{"compound": "tetragonal Ba₂Pd₄AgSb₃", "space_group": "No. 115", "system": "(001) facet, Pd termination above AgSb and, on the other side, Ba termination above Sb", "method": "r²SCAN", "mean surface energy [J/m²]": 0.97, "mean tensile surface stress averaged over directions [N/m]": -0.2}